AgSn3Se4 (No. 65) / r²SCAN+rVV10 / mean Bader basin volume (Ag) 19.9 Å³ / mean Bader basin volume (Sn) 22.0 Å³ / mean Bader basin volume (Se) 28.0 Å³
SrCa7Mn6Al2O20 (No. 1) / hybrid DFT (HSE06) / calculated band gap 1.95 eV
La2PtTe (P63/mmc) / r²SCAN+rVV10 / electrons per atom (filled shells, Te 5s) 1.6 / band centre from the Fermi level (filled shells, Te 5s) -11.37 eV / electrons per atom (filled shells, Te 5p) 4.5 / band centre from the Fermi level (filled shells, Te 5p) -3.00 eV
C10H7NS (No. 2) / r²SCAN+rVV10 / electrons per atom (filled shells, S 3p) 3.8 / band centre from the valence band top (filled shells, S 3p) -3.43 eV